DFT results

GGA-PBE run on GeNBr, sheet, on the lattice of TiNBr finished: electron affinity = 5.3 eV
GGA-PBE run on Ca2SnTiO6 in Pmm2 (remark: without LO-TO splitting) finished: top optical phonon = 751 cm⁻¹
GGA-PBEsol run on orthorhombic Mn2PAs in Pmn21, orthorhombic finished: volume = 13 Å³ per atom
r²SCAN run on KAg4In6 in P-6m2 finished: volume = 24 Å³ per atom